Simulation summary

CaYNi2 in P4/mmm, no. 123 by BLYP => D(E) averaged from about 0.2 eV below to about 0.2 eV above EF 0.568 states/eV per atom, mean Fermi speed 4.740 10⁵ m/s
ZrNb3C4 in Pm-3m, no. 221 by WC => ΔHf -0.72 eV per atom
YAlHfN2 in C2/m, no. 12 by r2SCAN+D3(BJ) (remark: doubtful: two programs disagree under rVV10) => enthalpy of mixing ΔH_mix from the R-3m end members Al2HfN2 and Y2HfN2 -54.21 meV/atom
SrLaCu in Cmcm by MACE-MPA-0 (machine-learned potential) (remark: doubtful: it relaxed to a cell whose proportions differ from the given one's by over 8%) => softest optical mode frequency at q = 0 (negative if unstable) 28.93 cm^-1
TaCu5 in P-62m, no. 189 by N12 => ΔHf 0.14 eV per atom
K5AuO2Se in P4/mmm, no. 123 by BLYP => average volume per atom 30.6 Å³ per atom
Pb2Zn2STe2Se in Pm, no. 6 by HSE06 => calculated direct gap Eg,dir 1.728 eV
Ca2La4Mn2ON in I4/mmm, no. 139 by PBEsol => ΔHf -0.61 eV per atom
BaCa3Si8 in R32, no. 155 by LDA (remark: doubtful: it includes the strain energy of another functional's geometry) => ΔHf -0.38 eV per atom
TaNi6In in P4/mmm by PBEsol => average volume per atom 12.1 Å³ per atom
Na2TlPS4 in I-42m, no. 121 by DD-r2SCANH => calculated VBM–CBM gap 4.40 eV
Ca2Ga2Al2Se7S in Pm by HSE06 (remark: doubtful) => directional harmonic mean hole mass ⟨1/mh*⟩⁻¹ 1.092 m₀
Mo2WAl in Fm-3m by HSE06 => incompressibility 248 GPa
Nb10SnPb in C2/m, no. 12, uniaxial strain ε = -1.5% along [100] by r2SCAN => longest Nb–X distance (X = first-shell neighbor) 3.544 Å, mean strain normal to the load axis 0.540 %
2H-WSe2, [11-20]–[1-100] shear strain: +1.2% by GFN1-xTB (tight binding) => softest optical mode frequency at q = 0 (negative if unstable) 22.82 cm^-1
Zn4S3Te in I-42m, no. 121 by vdW-DF3-opt1 => average volume per atom 21.3 Å³ per atom
PbZn4SeTe4 in R3m, no. 160 by LDA => electron effective mass m* 0.69 m₀
TlInZnSiTe4 in I222, +1% uniaxial strain along [100] by HSE06 (remark: without LO-TO splitting) => maximum zone-center phonon frequency (no LO-TO splitting) 357 cm^-1
ZrFe5 in F-43m, no. 216, P = 5 GPa by CHGNet 0.3.0 (machine-learned potential) (remark: without LO-TO splitting) => maximum zone-center phonon frequency (no LO-TO splitting) 286 cm^-1
BaRh3Ge2 in P6/mmm, no. 191 by WC (remark: doubtful: it includes the strain energy of another functional's geometry) => ΔHf -0.68 eV per atom
Cs2I2S5O in Cm, no. 8 by r2SCAN => mean nearest-neighbour distance of O 1.830 Å, mean nearest-neighbour distance of S 2.310 Å
Cd2Zn3S2Te3 in R3m, no. 160, P = 0.5 GPa by r2SCAN => average volume per atom 27.0 Å³ per atom
MnRh2Al3 in P4/mmm, +3% biaxial strain in the (110) plane by r2SCAN => calculated VBM–CBM gap 0.00 eV
Li2BaSe2 in P-3m1, on the lattice of Li2BaS2 by PBEsol => softest optical mode frequency at q = 0 (negative if unstable) 104.5 cm^-1